Computed values

Q: What does HSE06-D3(BJ)//r2SCAN+rVV10 give for the reaction Al-N-H* + Ti(NMe2)4 → Al-N-Ti(NMe2)3* + HNMe2 (next cycle's ligand exchange; following N-H* + AlMe3 → N-AlMe2* + CH4 and then N-AlMe2* + NH3 → N-AlMe(NH2)* + CH4 and then N-AlMe(NH2)* + NH3 → N-Al(NH2)2* + CH4; the grafted Al is bonded to one N and two NH2 of the surface) on β-Si3N4(0001) surface with 6.0 NH2/nm² and 6.0 NH/nm² (computational cell spanning 1.50 nm^2) (remark: not checked against measurements)?
A: The adsorption energy prior to reaction (negative values indicate binding) is -0.86 eV, the energy of the separated products relative to the separated reactants is -0.59 eV, the relative energy of the adsorbed product state before desorption (separated reactants = 0) is -0.87 eV and the E_des of the gas-phase product is 0.28 eV.

Q: What does PBEsol ΔSCF on r2SCAN geometries give for a defect pair of a Si atom occupying an Al lattice site and a Si atom occupying an Al lattice site in AlAs (charge 0, atom: As with 1 Si at 2.34 Å and 2 Al at 2.46 Å, 2.3 Å from the defect) (remark: such values missed their lab check; one k-point can split like atoms by about 0.3 eV)?
A: The ΔBE(As 3d) vs. defect-free bulk is -0.24 eV.

Task: estimate the PBEsol on HSE06 geometries result for an Os atom occupying an Al lattice site in AlN (charge +2, spin 1/2, about Cs symmetry, nucleus: Al with 4 N at 1.87 to 1.95 Å, 3.25 Å from the atom with the most spin, mean of 2 alike).
Answer: ²⁷Al nuclear quadrupole coupling constant (NQCC) 5.38 MHz and integrated spin magnetization in the atom's Voronoi volume 0.008 electrons

Q: What does hybrid DFT (HSE06) give for a defect pair of a P atom occupying a Si lattice site and a vacant Si site in low quartz (SiO2) (N↑ − N↓ equivalent to 0 μB at q = -1 and 1 μB at q = -2) (remark: a lower electronic state was found; one charge is never the lowest (negative U); from an extrapolated curve; such values missed their lab check)?
A: The lattice relaxation energy in charge state -2, starting from the relaxed structure of charge state -1 is 4.18 eV.

Q: What does DFT (r2SCAN) give for Y at the Σ19 (116)[1-10] symmetric tilt grain boundary in bcc Mo (one solute atom per 0.61 nm²) (remark: not checked against measurements)?
A: The ΔE_seg,FS from substitutional bulk Mo, solute in as-cleaved position, negative if bound is -2.53 eV.

Q: What does rev-vdW-DF2 give for the band of the antisymmetric C-H stretch of CH3 bonded to N (the higher in wavenumber of 2 such; one mode per cell) at the reacting site after the step SiMe3(NMe2) → SiMe3* + NMe2* on bare La2O3(0001) in its hexagonal phase (slab model with a cell area of 1.2 nm²) (remark: not checked against measurements; the product may have lower forms)?
A: The surface-normal component of the infrared intensity per cell is 7.6 km/mol.

Task: estimate the r2SCAN ΔSCF on r2SCAN+rVV10 geometries result for a surface O atom (bonded to 2 Ti, and to O of the adsorbate; 0.1 Å above the adsorbate-free surface's top heavy atom) beside adsorbed atomic O on bare, unpassivated (101) surface of the anatase polymorph of TiO2 (0.86 nm⁻² coverage).
Answer: O 1s BE (vs. E_vac of the adsorbate-free surface, one-point calibration to experiment) 538.07 eV, O 1s core-level shift with respect to the substrate line 2.49 eV, O 1s initial-state shift vs. the substrate line 2.03 eV and final-state relaxation term in BE(O 1s) − BE(substrate O 1s) 0.46 eV

Task: estimate the r2SCAN on HSE06 geometries result for a defect pair of antisite C on the Si sublattice and a Sc atom occupying a Si lattice site in 4H-SiC (4H polytype, charge 0, spin 1/2, on the hexagonal site of Si and the quasi-cubic site of Si, about Cs symmetry, nucleus: C with 3 C at 1.41 to 1.55 Å, part of the defect, 2.74 Å from the atom with the most spin).
Answer: integrated spin magnetization in the atom's Voronoi volume -0.017 electrons

Q: What does r2SCAN+rVV10 give for a shorted capacitor of polar (Pca21) Hf0.5Zr0.5O2 (001) on Ti-ended TiN(111) and under Mo(110) (8 cation planes thick, ordered alloy, rock-salt TiN and bcc Mo strained to fit the film, abrupt single-domain model, polarization counted from cubic fluorite, polarized away from the top interface, at the interface that the polarization points toward) (remark: not checked against measurements; the film became distorted at an interface; the film reconstructed here)?
A: The interfacial O–Ti contact density (O in the film, Ti in the electrode) is 22.7 per nm², the length of the shortest contact between oxygen in the film and titanium in the electrode is 2.09 Å, the mean contact distance d(O_film–Ti_electrode) is 2.18 Å, the interfacial Hf–Ti contact density (Hf in the film, Ti in the electrode) is 12.6 per nm², the length of the shortest contact between hafnium in the film and titanium in the electrode is 2.88 Å and the mean contact distance d(Hf_film–Ti_electrode) is 3.28 Å.

Q: What does DFT (r2SCAN) give for rutile GeO2 (P42/mnm) with H/(H+O) = 1.04% (7.5×10²⁰ cm⁻³) (neutral dopants in a periodic supercell, undoped r2SCAN lattice parameters, without SOC) (remark: the same calculation in HSE06 missed its lab check; the Fermi level is uncertain)?
A: The Fermi energy measured from the top of the valence band is 3.281 eV and the shift of the absorption edge to higher energy is 0.980 eV.

Task: estimate the r2SCAN with a full core hole result for the mean spectrum of 8 random O atoms in non-crystalline In–Ga–Zn oxide with [In]:[Ga]:[Zn] = 3:2:1 (pristine, quenched model 4, 1 eV broadening, energies calibrated against the measured ZnO peak) (remark: such values missed their lab check; a learned potential made the glass).
Answer: O K-edge onset energy (σ = 0.25 Mb) 532.00 eV, O K-edge XAS centroid (528–548 eV) 538.52 eV and photon energy hν of the single maximum in the O K-edge photoabsorption cross-section 534.3 eV

Task: estimate the HSE06 on r2SCAN geometries result for bulk BP (F-43m) in which Te substitutes for 6.25% of the P (N_Te = 2.7×10²¹ cm⁻³) (neutral dopants in a periodic supercell, undoped r2SCAN lattice parameters, without SOC) (remark: not checked against measurements).
Answer: EF − E_CBM of the pure host at equal electron concentration with a homogeneous compensating background charge 0.486 eV

Task: estimate the DFT-LDA result for a perovskite cell of 8 SrTiO3 units with 1 of its strontium atoms replaced by lead (stress-free, space group R3, pseudocubic axes a ≤ b ≤ c) (remark: not checked against measurements).
Answer: cell length a 3.860 Å, lattice constant b 3.860 Å, cell length c 3.860 Å, volume per formula unit 57.52 Å^3, ⟨B–X–B⟩ angle (B = octahedral cation, X = bridging anion) 170.2 ° and maximum deviation of the cell angles from 90° 0.1 °

Task: estimate the rev-vdW-DF2//r2SCAN+rVV10 result for the reaction SiCl4 → SiCl3* + Cl* (dissociative adsorption) on Pt(111) clean surface (1.07 nm² simulation cell) (remark: not checked against measurements; its electronic state is in doubt).
Answer: adsorption energy prior to reaction, negative for binding -0.41 eV, reaction energy relative to the separated reactants -1.26 eV and product energy referenced to the separated reactants, at the energetically preferred site found -1.39 eV

Task: estimate the rev-vdW-DF2 result for the band of the symmetric Ru-C stretch of CH3 bonded to three Ru (one mode per cell) at the reacting site after the step InMe3 → InMe2* + Me* on bare Ru(0001) surface (slab model with a cell area of 1.0 nm²) (remark: such values missed their lab check in r2SCAN+rVV10; the product may have lower forms).
Answer: harmonic frequency 381 cm^-1

Q: What does RPBE//rev-vdW-DF2 give for RuCl2(CO)3* → RuCl(CO)3* + Cl* on Ru/Si-terminated RuSi(110) (CsCl-type) with 10.3 H per nm² already adsorbed (periodic surface cell of 0.97 square nanometres)?
A: The ETS − EIS, with the adsorbed reactant as initial state is 0.18 eV, the transition-state energy referenced to the vapour-phase reactant is 0.05 eV and the change in apparent activation energy relative to the clean surface, both measured from the gas phase is 1.04 eV.

Q: What does DFT (r2SCAN) give for the 3C polytype of SiC (F-43m) with manganese substituting for 3.12% of the carbon at a dopant density of 1.5×10²¹ cm⁻³ (periodic array of neutral dopants, undoped r2SCAN lattice, site symmetry m, no SOC) (remark: not checked against measurements; another form is close in energy, and other methods may prefer it; the valence band edge is ill-defined)?
A: The computed Ē_IB,maj − E_VBM of the lowest in-gap impurity band is 0.51 eV, the computed lowest majority-spin in-gap impurity band, lower edge relative to the valence band maximum is 0.34 eV, the computed maximum energy of the lowest majority-spin defect band in the gap above the valence band edge is 0.66 eV, the electron filling of the lowest-lying majority-spin impurity band within the bandgap is 100 %, the Mn contribution to the lowest impurity band within the band gap, majority-spin channel is 69 % and the Mn-neighbor fraction of the lowest majority-spin IB in the gap is 6 %.

Q: What does rev-vdW-DF2 give for the reaction Si2H6* + F* → SiH3SiH2* + HF* on Si-terminated PtSi(011) (axes b < a < c) precovered with 5.1 F per nm² (periodic surface cell of 1.58 square nanometres) (remark: this method missed its lab check on clean surfaces' barriers; the surface itself rearranges; only an estimate, as no saddle converged; the clean surface's value is doubtful)?
A: The change in apparent activation energy relative to the clean surface, both measured from the gas phase is 1.51 eV.

Q: What does PBE0-D3(BJ) on r2SCAN+rVV10 geometries give for the reaction In-O + CH3OH → In-OCH3 + H-O of one molecule with one In-O bond in amorphous phase of In2O3 (one 2.12 Å In–O bond selected for low product energy, attacked In with 6 O neighbours, leaving O with 4 In neighbours at 94°, 94° and 115° to the bond) (remark: the same calculation in r2SCAN+rVV10 missed its lab check on reaction energies; a learned potential made the glass; other bonds change too; the search is unsure in glasses with a metal; the molecule splits at another bond first; the attacked bond doesn't fully break)?
A: The energy change on reaction, starting from the free gas and the gas-free glass (negative when favoured) is 0.19 eV.

Q: What does hybrid DFT (HSE06) give for a defect pair of a La atom occupying a Hf lattice site and a S atom occupying an O lattice site in monoclinic HfO2 (charge 0, spin 1/2, on the O site with 3 Hf at a mean 2.08 Å, about C1 symmetry, nucleus: O with 3 Hf at 2.09 to 2.23 Å and 1 La at 2.42 Å, 3.01 Å from the atom with the most spin) (remark: this charge is never the stable one)?
A: The ¹⁷O A-tensor eigenvalue of smallest magnitude is -3.07 MHz, the ¹⁷O HFC principal value Aii (second largest in magnitude) is -3.08 MHz, the ¹⁷O A-tensor eigenvalue of largest magnitude is -14.3 MHz and the core-polarization contribution to the ¹⁷O isotropic hyperfine coupling constant is 2.94 MHz.

Q: What does HISS give for Cd on Ga's site next to Mg on Ga's site in wurtzite GaN (P63mc) (net spin 2 μB at charge 0 and 1 μB at charge -1) (remark: such values missed their lab check)?
A: The classical (Franck-Condon) emission energy for radiative electron capture at charge 0 is 2.86 eV, the vertical optical ionization energy, electron to the conduction band, initial charge state -1 is 3.93 eV, the vertical emission energy for radiative hole capture at charge state -1 is 0.13 eV and the E_abs for hole photoemission to the valence band from q = 0 (vertical) is 1.19 eV.

Q: What does ωB97X-D3(BJ) give for the product-side complex of the gas-phase protolysis Hf(N(CH3)2)4 + N2H4 = Hf(N(CH3)2)3(NH2NH) + HN(CH3)2 (multiplicity: singlet)?
A: The relative entropy at 298 K and 1 bar (vs. separated reactants) is -192.4 J/(mol K) and the net Hirshfeld charge on the first reactant moiety is -0.01 e.

Task: estimate the DFT (r2SCAN) result for a substrate-free layer, 0.76 nm thick, parallel to the (111) plane of CoSi (P213, #198) (asymmetric 12-layer slab, Co-terminated top cut 0.71 Å above the underlying Si layer, ordered H adlayer of 3 atoms nm⁻² on top, 300 K, transport direction [10-1]) (remark: not checked against measurements; magnetic here, unlike the bulk, perhaps spuriously; functionals differ widely on its moments; very sensitive to the Fermi level).
Answer: ballistic-limit G/W (chemical potential shift Δμ = -0.2 eV) 1.72 G₀/nm, ballistic-limit G/W (chemical potential shift Δμ = -0.1 eV) 1.43 G₀/nm, ballistic-limit G/W (chemical potential shift Δμ = +0.1 eV) 0.754 G₀/nm and ballistic-limit G/W (chemical potential shift Δμ = +0.2 eV) 2.02 G₀/nm

Task: estimate the r2SCAN on HSE06 geometries result for a Ru atom occupying an Al lattice site in corundum (Al2O3) (charge 0, spin 1/2, about C3 symmetry, nucleus: O with 3 Al at 1.82 to 1.96 Å and 1 Ru at 2.01 Å, 2.01 Å from the atom with the most spin, mean of 3 alike).
Answer: ¹⁷O quadrupolar coupling constant CQ -2.95 MHz and integrated spin magnetization in the atom's Voronoi volume 0.032 electrons

Q: What does TASK on r2SCAN geometries give for In-site-doped InSb (F-43m) with 2.3×10²⁰ Si atoms per cm³ (1.56% of that sublattice) (periodic doping, neutral charge state, lattice vectors held at pristine r2SCAN+rVV10 values, SOC off) (remark: the same calculation in HSE06 missed its lab check)?
A: The optical band gap widening of the undoped host with the same number of electrons in the rigid-band model is 0.963 eV, the rigid-band conductivity effective mass of the pure host at the same free-electron density is 0.175 m_0 and the unscreened plasmon energy of the undoped host at matched electron density in the rigid-band approximation (RBA) is 1.33 eV.

Task: estimate the PBEsol on HSE06 geometries result for a defect pair of a La atom occupying a Zr lattice site and a N atom occupying an O lattice site in monoclinic ZrO2 (charge -1, spin 1/2, on the O site with 4 Zr at a mean 2.21 Å, about C1 symmetry, nucleus: O with 3 Zr at 2.05 to 2.13 Å, 2.83 Å from the atom with the most spin) (remark: this charge is never the stable one).
Answer: isotropic part of the ¹⁷O hyperfine tensor -2.78 MHz, axial component of the ¹⁷O hyperfine tensor, (A∥ − A_iso)/2 -2.91 MHz, ¹⁷O quadrupolar coupling constant CQ -0.41 MHz and integrated spin magnetization in the atom's Voronoi volume 0.017 electrons

Task: estimate the r2SCAN+rVV10 result for the etch step *GeCl + HCl(g) → *GeCl-Cl + H (on 1 O) (HCl splitting its H-Cl bond; once the site has reacted with 1 HCl) on clean rutile-type GeO2(110) (lateral cell size: 1.07 nm²) (remark: sensitive to the slab's thickness).
Answer: highest occupied level of the slab relative to the vacuum level before reaction -8.17 eV and lowest unoccupied level of the slab relative to the vacuum level before reaction -5.86 eV

Task: estimate the transition-state theory on HSE06-D3(BJ)//r2SCAN+rVV10 with a CCSD(T) cluster correction result for the reaction NH2(g) + H* → NH3(g) (abstraction by a radical) at a surface C atom on H-covered diamond(001)-2×1 (1.01 nm² cell) (remark: r2SCAN+rVV10 missed its lab check on barriers).
Answer: log rate (base 10, s⁻¹ per free site) with the gas at 1 Torr as the initial state, at 700 °C 2.0, log rate (base 10, s⁻¹ per free site) with the gas at 1 Torr as the initial state, at 900 °C 2.4 and log rate (base 10, s⁻¹ per free site) with the gas at 1 Torr as the initial state, at 1100 °C 2.7

Task: estimate the r2SCAN ΔSCF on HSE06 geometries result for an O atom (bonded to 2 Si at 1.61 to 1.64 Å with an angle of 140°; 3.5 Å from the defect's centre; 0.8 Å into the amorphous SiO2 from the Si/SiO2 interface at the channel's lower face) at a Si dangling bond (backed by three Si) (charge 0; spin moment 1 μB; 0.7 Å into the Si from the Si/SiO2 interface at the channel's lower face) in a stack of ZrO2/SiO2 gate stack on Si(001) (remark: atoms' shifts narrowly missed their lab check; one small model of the interface; the mean of any spin-split line).
Answer: O 1s binding energy shift with respect to the average peak position within the amorphous SiO2 on top of the channel without the defect -0.78 eV

Task: estimate the RPBE + harmonic transition-state theory on rescaled r2SCAN geometries and vibrations result for F migration by the interstitial mechanism in Ti2CN (I41/amd) (at rest F takes a site of N and pushes that atom out, in the fastest direction, along [001]) (remark: not checked against measurements; the lowest interstitial has a host atom off its site, which may take a high barrier to reach; in the undisturbed crystal it would dissolve less, bind to vacancies much more strongly and perhaps move faster; most of the impurity would be trapped at vacancies, so a measured diffusivity would be lower; reaching this path from the most stable site may cost more).
Answer: log₁₀[D(100 °C)/(m² s⁻¹)] -39.0, log₁₀[D(400 °C)/(m² s⁻¹)] -24.9, log₁₀[D(800 °C)/(m² s⁻¹)] -18.3, diffusion Ea (local Arrhenius slope, 400 °C) 2.35 eV and log₁₀[D₀/(m² s⁻¹)] at 400 °C -7.3

Task: estimate the DFT (r2SCAN) result for Ge migration by the interstitial mechanism in WSi2 (I4/mmm) (remark: not checked against measurements; may not be converged with the cell's size).
Answer: solution energy at the highest saddle point, relative to bulk Ge 9.55 eV

Task: estimate the optB86b-vdW on r2SCAN geometries result for Ga migration by the vacancy mechanism in TiSi (Pnma) (on Si's site, paired with a vacancy of Si, axes b < c < a) (remark: not checked against measurements; activation energies built on it missed their lab check).
Answer: energy barrier for migration parallel to [100] 2.78 eV, upper-bound activation energy for migration in three dimensions 2.89 eV and maximum saddle-point energy of the dopant-moving jumps, with the lowest dopant–vacancy pair as zero 2.66 eV